When Hf4O (Pm-3m) is calculated with MACE-MPA-0 (machine-learned potential), the longitudinal acoustic velocity (polycrystalline average) is 3.985 km s⁻¹, the transverse wave speed c_T in a polycrystalline solid is 2.009 km s⁻¹ and the Debye temperature derived from elastic moduli is 256.1 K.
When Fe4Cr (I4/mmm) is calculated with PET-OMat-S (machine-learned potential), the volume is 11.4 A^3/atom.
We ran DFT (PBEsol) on B5P3Sb2 (R3m) (+3% (0001) biaxial strain) and found that its volume is 14.7 A^3/atom.
When InCu2Ba (R-3m) is calculated with hybrid DFT (HSE06), the compression modulus is 43 GPa.
When InAgPdCo (Pmmm) (+3% shear, axes [001] and [010]) is calculated with DFT (r2SCAN), the lowest Γ-point phonon frequency excluding acoustic modes (imaginary reported as negative) is 92.75 cm-1.
When MgZn3Se2Te2 (Cm) is calculated with DD-r2SCANH, the computed band gap is 2.27 eV.
When YMg2 (I4/mmm) is calculated with OFR2, the computed band gap is 0.00 eV.
When KLuRuH6 (F-43m) is calculated with DFT (PBEsol), the ν (Hill average) is 0.288, the longitudinal acoustic velocity (polycrystalline average) is 4.287 km s⁻¹, the transverse wave speed c_T in a polycrystalline solid is 2.340 km s⁻¹ and the Debye temperature derived from elastic moduli is 359.5 K.
When Pt3Pd5Si4 (I-42m) is calculated with hybrid DFT (HSE06), the longitudinal acoustic velocity (polycrystalline average) is 4.994 km s⁻¹, the transverse wave speed c_T in a polycrystalline solid is 2.392 km s⁻¹ and the Debye temperature derived from elastic moduli is 322.9 K.
We ran DFT (r2SCAN) on BeRb4As2 (R-3m) (in the Cs4BeAs2 lattice) and found that its computed band gap is 0.84 eV.
When Al3Fe2Mn (P4/mmm) is calculated with DFT (r2SCAN), the magnetic moment per atom is 0.61 μB per atom.
We ran DFT (PBEsol) on Si3O4 (Pbam) and found that its volume is 10.0 A^3/atom.
When orthorhombic perovskite InYO3 (+3% (001) biaxial strain) is calculated with CHGNet 0.3.0+D3(BJ) (machine-learned potential), the strain energy is 13.13 meV/atom and the average of the two in-plane principal stresses (tension taken as positive) is 5.216 GPa.
We ran PBEsol+D3(BJ) on HgAg2SiSTe3 (Cm) and found that its volume is 26.6 A^3/atom.
When B4P2AsSb (Pmm2) (at 5 GPa) is calculated with GFN1-xTB (tight binding), the volume is 12.9 A^3/atom.
We ran DFT (PBEsol) on Ca3S2Se (P-3m1) (-2.4% biaxial strain in the (10-10) plane) and found that its volume is 22.6 A^3/atom.